First-principles data

* indium gallium oxide (amorphous, 1 In per 2 Ga), O atom (neighbours Ga at 1.86 Å (which has 4 O), Ga at 1.96 Å (5 O), Ga at 2.17 Å (5 O), In at 2.28 Å (7 O)), non-defective cell, melt-quench realization 1, spectrum broadened by 1 eV, photon energies calibrated using the experimental ZnO peak: LAK with a full core hole on r²SCAN geometries (remark: such values missed their lab check; a learned potential made the glass) oxygen K-edge XAS onset (0.25 Mb cross-section threshold) 532.72 eV, O K-edge XAS centroid (528–548 eV) 538.84 eV, 1st peak energy in O K-XANES (of 4 peaks) 534.2 eV, energy of the 2nd of 4 maxima in the oxygen K-edge X-ray absorption spectrum 536.3 eV, O K-edge XANES peak position (peak 3 of 4) 538.3 eV, oxygen K-edge absorption peak energy (4th of 4 peaks) 543.6 eV